DFT (r2SCAN) predicts that BaMg5Al2 (space group Immm) has an E$_f$ of -0.11 eV atom⁻¹. DFT (r2SCAN) gives PtSe (space group P4$_2$/mmc, #131) an E$_f$ of -0.38 eV atom⁻¹. DFT (r2SCAN) gives P$_2$Sc$_3$ (space group Pnma, #62) an E$_f$ of -1.43 eV atom⁻¹. DFT (r2SCAN) predicts that NaS$_2$Sm (space group R$\bar{3}$m, #166) has an E$_f$ of -2.11 eV atom⁻¹. DFT (r2SCAN) gives AuHf (space group P4/nmm, #129) an E$_f$ of -0.58 eV atom⁻¹. DFT (r2SCAN) predicts that BeP$_2$ (space group C2/c, #15) has an E$_f$ of -0.40 eV atom⁻¹. DFT (r2SCAN) gives AlRh$_4$Sc$_3$ (space group R$\bar{3}$m, #166) an E$_f$ of -1.10 eV atom⁻¹. DFT (r2SCAN) gives CaLaMnO$_6$Sb (space group Pc, #7) an E$_f$ of -2.64 eV atom⁻¹. HSEsol gives Ag2SnTe2S (space group Cc) an E$_f$ of -0.20 eV atom⁻¹. r2SCAN+rVV10 predicts that MgTc (space group Pm-3m) has an E$_f$ of 0.52 eV atom⁻¹. DFT (r2SCAN) gives CaLaGe3 (space group Cmcm) an E$_f$ of -0.72 eV atom⁻¹. DFT (r2SCAN) predicts that perovskite HoO$_3$Sc has an E$_f$ of -3.89 eV atom⁻¹. DFT (r2SCAN) predicts that ScHfRu2 (space group Fm-3m) has an E$_f$ of -0.79 eV atom⁻¹. DFT (r2SCAN) gives ErCu2In (space group Fm-3m, #225) an E$_f$ of -0.39 eV atom⁻¹. DFT (r2SCAN) predicts that arsenopyrite-type RuSbTe (space group P21/c) has an E$_f$ of -0.38 eV atom⁻¹. DFT (r2SCAN) predicts that Ga$_4$O$_{11}$Sc$_4$ (space group P1, #1) has an E$_f$ of -2.78 eV atom⁻¹. DFT (r2SCAN) predicts that Fe13Rh3 (space group P4/mmm) has an E$_f$ of -0.12 eV atom⁻¹. In experiments on SZn (zinc blende, F-43m), the formation enthalpy is -203 kJ/mol (298 K). r2SCAN+rVV10 gives wurtzite SZn an E$_f$ of -0.97 eV atom⁻¹. DFT (r2SCAN) predicts that Al$_2$Ga$_3$La$_3$O$_{14}$Sn (space group P321, #150) has an E$_f$ of -2.91 eV atom⁻¹. DFT (r2SCAN) predicts that Ir$_3$Se$_8$ (space group R$\bar{3}$, #148) has an E$_f$ of -0.35 eV atom⁻¹. hybrid DFT (HSE06) predicts that LuO$_6$TaTi (space group P2$_1$/c, #14) has an E$_f$ of -3.30 eV atom⁻¹. HSE06+D3 gives Bi$_2$Te (space group P$\bar{3}$m1, #164) an E$_f$ of -0.15 eV atom⁻¹. DFT (r2SCAN) gives B$_2$TiW (space group Pmc2$_1$, #26) an E$_f$ of -0.82 eV atom⁻¹. hybrid DFT (HSE06) gives Al$_3$CaLaO$_7$ (space group P2$_1$, #4) an E$_f$ of -3.28 eV atom⁻¹. DFT (r2SCAN) gives BaCu2Se2 (space group Pnma) an E$_f$ of -1.05 eV atom⁻¹. r2SCAN+D4 predicts that Ge$_4$SSe$_3$ (space group P$\bar{1}$, #2) has an E$_f$ of -0.23 eV atom⁻¹. DFT (r2SCAN) predicts that AgCu2AsTe4 (space group I-42m, #121) has an E$_f$ of -0.06 eV atom⁻¹. DFT (r2SCAN) predicts that Si$_4$TaTi (space group Amm2, #38) has an E$_f$ of -0.41 eV atom⁻¹. HSE06+D3 predicts that Cs$_2$SnTe$_4$ (space group Pnma, #62) has an E$_f$ of -0.74 eV atom⁻¹. DFT (r2SCAN) gives pyrochlore Lu$_2$O$_7$V$_2$ an E$_f$ of -3.21 eV atom⁻¹. DFT (r2SCAN) predicts that Ga$_2$Se$_2$Te (space group I4$_1$md, #109) has an E$_f$ of -0.62 eV atom⁻¹. rev-vdW-DF2 predicts that AsAuS (space group P2$_1$/m, #11) has an E$_f$ of 0.01 eV atom⁻¹.